Formula & Symmetry & Method & Remark & Energy of formation [eV per atom] \\
\hline
Mg₃HgZn₄S₈ & P3m1 & HSE & doubtful: it includes the strain energy of another functional's geometry & -1.09 \\
Nb4Ta4SiGe3 & Amm2 & MACE-MPA-0 (machine-learned potential) & - & -0.37 \\
La5C & R-3m & optPBE-vdW & - & -0.09 \\
Mn4Fe2Si3Ge3 & Imm2 & SevenNet-0 (machine-learned potential) & - & -0.23 \\
Y₂NS & R3m & r²SCAN & - & -2.07 \\
LaAgN & P4/nmm & PET-MAD-S 1.6 (machine-learned potential) & - & -0.96 \\
Ca₂Ni₃ & P3̄m1 & PET-OMat-S (machine-learned potential) & - & -0.12 \\
MgIn₂S₄ & I4̄2m & AM05 & doubtful: it includes the strain energy of another functional's geometry & -0.74 \\
Zr₂PtS₆ & P3̄m1 & LAK & doubtful: it includes the strain energy of another functional's geometry & -1.36 \\
Ba₃Ga₃Ge₂SbO₁₄ & P321 & rVV10 & doubtful: it includes the strain energy of another functional's geometry & -2.26 \\
TiPtAu & P4/nmm & r2SCAN+SOC & - & -0.79 \\
AuAlSiSe₄ & I4̄ & r²SCAN & - & -0.55 \\
KLaZr₂O₆ & P4/mmm & mBEEF & - & -3.51 \\
LaY2O4I & P4/mmm & LDA & - & -3.54 \\
Au₂Cu & I4/mcm & LDA & - & 0.04 \\
La2RhAuC & P4/mmm & PET-MAD-S 1.6 (machine-learned potential) & - & -0.66 \\
Mg₂NF & R3̄m & RPA@r2SCAN & - & -1.92 \\
NaSbS & P21/m & LDA & doubtful: it includes the strain energy of another functional's geometry & -0.62 \\
RbPbBr₃ & Pnma & r2SCAN-L & doubtful: it includes the strain energy of another functional's geometry & -1.54 \\
Na2Al2STeSe2 & C2 & vdW-DF-cx & doubtful: it includes the strain energy of another functional's geometry & -1.00 \\
ScAl4P3Se3 & Pmm2 & LDA & doubtful: it includes the strain energy of another functional's geometry & -0.74 \\
Ti₂ZnGa₃ & R3̄m & WC & doubtful: it includes the strain energy of another functional's geometry & -0.37 \\
Ti3Ir2NiZn3 & P-62m & optPBE-vdW & - & -0.54 \\
ZrTi₃N₂S₂ & P3m1 & revTPSS & - & -1.67 \\